With r²SCAN+rVV10, we obtain for the (1110) Mg<sub>2</sub>Cd<sub>3</sub>TeS<sub>4</sub> surface [I-4m2] (terminated by CdS over Mg, from the bulk band edges) an electron affinity of 4.15 eV.
With r2SCAN, we obtain for the (100) surface of Ag2CO3 [P21/m] (ending in 2 O over 2 Ag, from the bulk band edges) an electron affinity of 4.60 eV.
Calculations on the (0 1 0) HgGeSe surface [Pmn2<sub>1</sub>] (terminated by Hg over Hg, from the bulk band edges) with HSE06 yield an electron affinity of 4.27 eV.
With r²SCAN+rVV10, we obtain for the (110) surface of CdZnSn2As4 [I-4] (ending in ZnSnAs2 over As, from the bulk band edges) an electron affinity of 4.95 eV.
With r²SCAN+rVV10, we obtain for the (100) surface of GeSeS [P21/c] (ending in SeS over Ge, from the bulk band edges) an electron affinity of 4.24 eV.
With r2SCAN, we obtain for the (1 0 0) xenotime-type lutetium arsenate surface (terminated by O over LuAsO<sub>2</sub>, from the bulk band edges) an electron affinity of 3.63 eV.
Calculations on a (0 0 1)-oriented surface of barium arsenide (BaAs<sub>2</sub>) [Pc] (terminated by As over As and BaAs, from the bulk band edges) with r²SCAN+rVV10 yield an electron affinity of 3.25 eV.
With r²SCAN+U, we obtain for the (100) surface of rock-salt MnO [Fm-3m] (ending in MnO over MnO, from the bulk band edges) an electron affinity of 2.17 eV.
Calculations on the (1 1 0) Hg<sub>2</sub>CdSeS<sub>2</sub> surface [Cmc2<sub>1</sub>] (terminated by HgCdSeS over Hg<sub>2</sub>S<sub>2</sub>, from the bulk band edges) with HSE06 yield an electron affinity of 5.25 eV.
Calculations on the (1 1 0) YCrO<sub>4</sub>F surface [C2/m] (terminated by half a layer of O over half a layer of O and Cr, from the bulk band edges) with HSE06 yield an electron affinity of 5.59 eV.
Calculations on the (100) surface of LaSbO4 [P21/c] (ending in O over La, from the bulk band edges) with HSE06 yield an electron affinity of 1.61 eV.
Calculations on the (011) surface of AgMnSnS4 [Imma] (ending in half a plane of Sn over Ag, from the bulk band edges) with r2SCAN yield an electron affinity of 5.17 eV.